Crystal	Space group	System	Functional	Remark	Result	experiment
NbSiAs	No. 129	(100) facet, 3.5-Å-thick slab	DFT (PBEsol)	-	electronic DOS in a window of about ±0.2 eV centered on the Fermi energy 0.815 states/eV per atom	-
HfZrTiN3	No. 156	neutral V_Ti defect, 24-atom supercell	r2SCAN meta-GGA	-	average outward movement of the atoms coordinating the defect site 0.102 Å; maximum host-atom displacement 0.107 Å	-
RhAl2	No. 225	-	revTPSS	-	electronic DOS in a window of about ±0.4 eV centered on the Fermi energy 0.421 states/eV per atom	-
Al2TeSe	-	sheet	r2SCAN meta-GGA	-	E_vac − E_VBM 5.73 eV	-
In2Al5Ga3Sb10	Pm	-	B3LYP	doubtful: it includes the strain energy of another functional's geometry	mixing energy relative to InGa4Sb5 and InAl4Sb5 in the R3m structure 1.841 meV/atom	-
ordered InSe0.25S0.75	No. 221	-	PET-MAD-S 1.6 (machine-learned potential)	-	Θ_D (elastic) 238.8 K	-
ordered Sc0.4In0.2Al0.2Ga0.2N	No. 44	-	r2SCAN meta-GGA	doubtful: it includes the strain energy of another functional's geometry	formation enthalpy -1.12 eV per atom	-
ordered In0.5Ga0.5Se0.5Te0.5	No. 160	2D slab, 3-layer	PBE+D3(BJ)	doubtful	electron affinity χ 3.78 eV	-
Pt3SSe5	P3m1	neutral Pt-on-S antisite, 36-atom cell	PBE+D3(BJ)	-	electronic DOS in a window of about ±0.4 eV centered on the Fermi energy 0.231 states/eV per atom	-
ordered Cd0.5Zn0.5O	No. 156	(11-20) facet, 10.1-Å-thick slab	r2SCAN meta-GGA	-	electron affinity χ 4.82 eV	-
In2Ga4Se3S3	No. 8	2D slab, thickness 1 layer	r2SCAN+D3(BJ)	doubtful	E_vac − E_VBM 6.29 eV	-
InLiO	P4/mmm	Zn substituting for In, under -1.5% of biaxial strain in the (001) plane (on the ordered crystal's own axes), 1 in 8	DFT (PBEsol)	-	ΔE_sub -0.08 eV	-
Sn2HfGeN4	No. 8	vanadium-for-Ge substitution, 1 out of 4	DFT (PBE)	-	ΔE_sub -1.35 eV	-
ZrCS	No. 12	(010) facet, 3.6-Å-thick slab	DFT (PBE)	doubtful	electronic DOS in a window of about ±0.4 eV centered on the Fermi energy 0.314 states/eV per atom	-
ilmenite-type ZnTiO3	No. 148	-	DFT (PBEsol)	-	formation enthalpy -2.45 eV per atom	formation enthalpy -309.1 kcal/mol (298 K)
ordered Mg0.5Zn0.5O	No. 123	(110) facet, 4.2-Å-thick slab	revPBE	-	electron affinity χ 2.92 eV	-
Hf2GaSi	No. 31	(100) facet, 3.7-Å-thick slab	DFT (PBEsol)	-	work function Φ 4.10 eV	-
Cd8TeS3Se4	R3m	-	DFT (PBEsol)	-	ρ_calc 5.410 g/cc; average nearest-neighbor distance 2.582 Å; a-axis length 8.547 Å; c lattice constant 20.94 Å; S–neighbour distance averaged over the 4 closest atoms 2.556 Å; Te–neighbour distance averaged over the 4 closest atoms 2.748 Å	-
CuPt-ordered Ga0.5Al0.5As	No. 160	(11-20) facet, 6.0-Å-thick slab	DFT-LDA	-	E_vac − E_VBM 5.33 eV	-
SrRuO3	Pnma	-	DFT (PBE)	doubtful: it includes the strain energy of another functional's geometry	formation enthalpy -1.75 eV per atom	-
ordered PbSe0.75Te0.25	No. 12	(100) facet, 14.3-Å-thick slab	DFT (PBEsol)	-	average nearest-neighbor distance 2.897 Å; film thickness (nucleus to nucleus) 14.10 Å; shortest interatomic distance 2.757 Å	-
Ca3ZnCu2O6	No. 10	neutral Zn_Cu defect, 24-site supercell, all Δμ = 0 relative to the elemental phases	r2SCAN meta-GGA	-	defect formation enthalpy ΔH_f -0.79 eV	-
fcc Au	-	-	rSCAN	-	electronic DOS in a window of about ±0.4 eV centered on the Fermi energy 0.269 states/eV per atom	-
GeSiN2O	No. 8	neutral Ge_Si defect, 30-site supercell, all Δμ = 0 relative to the elemental phases	MACE-MPA-0 (machine-learned potential)	-	defect formation enthalpy ΔH_f 2.77 eV	-
ordered Sc0.75Al0.25N	No. 166	neutral V_Sc defect (site 1 of 2), 32-site supercell, all Δμ = 0 relative to the elemental phases	PET-OMat-S (machine-learned potential)	-	defect formation enthalpy ΔH_f 9.30 eV	-
Zr4Co7Si6	No. 229	neutral Si_Co defect (6-fold site), 34-site supercell, all Δμ = 0 relative to the elemental phases	r2SCAN meta-GGA	-	defect formation enthalpy ΔH_f 2.91 eV	-
stishovite (SiO2)	-	(100) facet, 10.6-Å-thick slab	DFT-LDA	-	surface energy 1.74 J m-2	SiO2 (phase not stated): mean surface energy 0.287 J/m² (surface free energy in vacuo)
ordered Ba0.25Sr0.75F2	No. 12	Sc_Sr defect (site 1 of 2), 16.7% Sc substitution	DFT (PBEsol)	-	a-axis length 13.65 Å; length of lattice vector b 4.093 Å; c lattice constant 7.074 Å; average distance from the dopant site to its 8 nearest neighbors 2.341 Å; ΔV_atom/V_atom -3.576 %	-
Sc6CdIn	No. 187	Ta_Sc defect (site 2 of 2), 1 out of 18	r2SCAN meta-GGA	doubtful: the average over energy may be far from the value at the Fermi level itself, and can even change the other way	electronic DOS in a window of about ±0.4 eV centered on the Fermi energy 1.189 states/eV per atom	-
ordered Ta0.5Nb0.5	No. 221	-	SevenNet-l3i5 (machine-learned potential)	without LO-TO splitting	maximum zone-center phonon frequency (no LO-TO splitting) 166 cm^-1	-
MgZnSe2	P3m1	(11-20) surface, 8.3 Å film	HSE06@PBE	-	calculated band-gap energy 3.26 eV	-
VWN2	No. 44	(100) facet, 7.0-Å-thick slab	DFT (PBEsol)	-	electronic DOS in a window of about ±0.2 eV centered on the Fermi energy 0.534 states/eV per atom	-